Q: What does r²SCAN+rVV10 give for a shorted capacitor of wurtzite AlN (0001) between SrO-ended SrVO3(001) electrodes (8 cation planes thick, cubic perovskite SrVO3 strained to fit the film, single domain, planes counted from the interface that the polarization points away from) (remark: not checked against measurements; an electrode reconstructed; an interface reacted)?
A: The mean cation Bader charge q_Bader in cation plane 7 is 2.40 e and the mean cation Bader charge q_Bader in cation plane 8 is 2.31 e.

Q: What does ωB97M-V//ωB97X-D3(BJ) give for N loss from ICN⁺ to give CI⁺ in the gas phase (parent molecule: cyanogen iodide) (remark: not checked against measurements; unsure, as CCSD(T) disagrees)?
A: The fragmentation energy at 0 K is 6.20 eV.

Task: estimate the one-shot HSE06 on r²SCAN+rVV10 orbitals and geometries result for a t-ZrO2 (110) slab in vacuum (P42/nmc, 6 cation layers) (indexed in a 3.6 × 3.6 × 5.2 Å basis, double-sided HF adsorption, 2 per side per 26 Å² cell) (remark: not checked against measurements).
Answer: surface energy σ (mean of both faces, relative to the crystal and free HF at 0 K) -0.92 J/m2, ΔE vs. bulk m-phase (P21/c) and free HF at 0 K -155.8 meV per cation, ΔE_bulk of the parent phase relative to the m-phase (P21/c) 96.6 meV per cation and energy of adsorption on the initially bare film, per HF (negative when energetically favoured) -2.231 eV

Task: estimate the r²SCAN+rVV10 result for initially clean NiAl(110) after adsorption of 8.7 Cl atoms per nm² (simulation cell with a 0.92 nm² cross-section parallel to the surface) (remark: this method missed its lab check on level shifts).
Answer: electronic work function 4.87 eV and modification-induced work function change, ΔΦ 0.00 eV

Task: estimate the DFT-HSE06 result for Re on Si's site in 4H-SiC in P63mc (on the hexagonal site of Si, net spin 1 μB at charge 0 and 0 μB at charge -1) (remark: such values missed their lab check).
Answer: PL band width W(0 K) for hole capture by the -1 state 0.31 eV

Task: estimate the HSE06-D3(BJ)//r²SCAN+rVV10 result for the reaction Hf(NEtMe)4 → Hf(NEtMe)3* + NEtMe* (dissociative adsorption) on pristine wurtzite ZnO(10-10) (cell cross-section 1.34 nm² parallel to the surface) (remark: not checked against measurements; charge probably enters the slab's conduction band, so it's sensitive to the k-mesh and method; other bonds change too).
Answer: product energy referenced to the separated reactants -3.45 eV

Q: What does r²SCAN+rVV10//rev-vdW-DF2 give for the elementary step star-C4(ads) → CCC(ads) + C(ads) on the Si termination of Mo3Si(110) (star-C4: three bare carbon atoms around a fourth) (remark: not checked against measurements; the surface itself rearranges)?
A: The reaction energy at infinite separation of the adsorbed species is -0.57 eV.

Q: What does CCSD(T)//PBE0-D3(BJ) give for the gas-phase reaction MnCp(CO)2(PH3) → MnCp(CO)(PH3) + CO?
A: The reaction enthalpy for bond cleavage at 298 K is 216.7 kJ/mol.

Q: What does PBEsol (partly with r²SCAN force constants) + T-matrix and Boltzmann transport give for Ge on As's site in cubic BAs in F-43m (charge -1, no free-carrier scattering, 1e20 defects/cm³) (remark: the same calculation in r2SCAN missed its lab check on dopants that give free carriers; the change in the bonds probably reaches beyond the atoms calculated)?
A: The lattice thermal conductivity (T = 300 K, boundary mean free path Λb = 20 nm) is 23.8 W/mK, the lattice thermal conductivity (T = 300 K, boundary mean free path Λb = 100 nm) is 99.5 W/mK and the lattice thermal conductivity (T = 300 K, boundary mean free path Λb = 1000 nm) is 419 W/mK.

Task: estimate the PBEsol ΔSCF on r²SCAN+rVV10 geometries result for an O atom (bonded to C; accepting an H bond from O) of gaseous trifluoroacetylacetone (enol) (Htfac) (isolated molecule).
Answer: binding energy Eb of the oxygen 1s level with respect to the vacuum level on a scale anchored to one measured peak 538.11 eV and O 1s chemical shift referenced to the oxygen atom bonded to 2 H in the free H2O molecule -1.79 eV

Q: What does r²SCAN+rVV10 give for 1H-MoS2 monolayer, free-standing, with one top-side S point vacancy and one Zn atom (at the energy maximum along the penetration reaction coordinate)?
A: The ΔE_def(sheet) is 5.76 eV.

Q: What does r²SCAN+rVV10 give for monoclinic (P21/c) HfO2 with Mg on 3.12% of the cation sites and compensating vacancies on 1.56% of the O sites (clamped to the polar phase's (001) plane at -2% biaxial strain, in its own lowest orientation, one quasi-random Hf31MgO63 cell)?
A: The average Bader charge of Mg is 1.76 e, the average Bader charge of Hf is 2.71 e and the average Bader charge of O is -1.36 e.